Computed values

At the r2SCAN on r2SCAN+rVV10 geometries level, a surface Zr atom (bonded to 6 O, and to Se of the adsorbate; 0.8 Å below the adsorbate-free surface's top heavy atom; one of 2 alike) beside reacted H2Se (split into HSe (on Zr) and H (on O)) on clean m-ZrO2(-111) (coverage 0.75 per nm²) (remark: other products may be lower) shows a Q_Bader of Zr (ground state) of 2.61 e, a q_Bader(Zr) with the core hole (hole charge included) of 2.60 e and a highest minus lowest initial-state Zr 3d5/2 core-level shift (CLS) among like atoms of 0.25 eV.